Computed values

| crystal | space group | theory | result |
|---|---|---|---|
| TiMn$_2$Co | F$\bar{4}$3m | r2SCAN | real dielectric function ε$_1$(633 nm) 2.4; Im(ε) at 633 nm 29 |
| Sc4Ru3Au | P4/mmm | r2SCAN | unscreened Drude plasma frequency ħω_p 4.38 eV; lowest bare plasma energy over all polarisations 4.19 eV; first (lowest) plasmon energy 11.31 eV; LSPR quality factor −ε′/ε″ (λ = 633 nm) 0.25; solar-weighted absorptance of an optically thick sample 41 %; T$_{vis}$ of a 10 nm film 36 % |
| Zr$_2$Ni$_3$Si$_4$ | Cmce | r2SCAN | imaginary part of the interband dielectric function at 0.5 eV 47; imaginary part of the interband dielectric function at 0.75 eV 37; imaginary part of the interband dielectric function at 1 eV 30; imaginary part of the interband dielectric function at 1.25 eV 32; imaginary part of the interband dielectric function at 1.5 eV 26; imaginary part of the interband dielectric function at 2 eV 18 |
| Cr$_2$SnGeO$_8$ | C2/m | r2SCAN+U shifted to the HSE06 gap | index of refraction at 13° to the a-axis for a wavelength of 589 nm 2.42; refractive index along the b axis at 589 nm 2.82; principal refractive index at 589 nm (axis inclined 14° to c) 3.23 |
| Y3IrSe2 | Fddd | r2SCAN | average Bader volume of Y 15.6 Å3; average Bader volume of Ir 34.7 Å3; average Bader volume of Se 32.6 Å3 |
| Mg$_5$CuAg$_4$ | P4/mmm | r2SCAN | E$_f$ -0.2 eV atom⁻¹ |
| antiperovskite Co$_3$CuN | - | r2SCAN | L* value 78; CIELAB a* -3; CIE 1976 b* coordinate 6; CIELAB chroma 7 |
| ZrCo$_2$B$_2$ | P2$_1$/m | r2SCAN | L* value 79; CIELAB a* 1; CIE 1976 b* coordinate 3; CIELAB chroma 3 |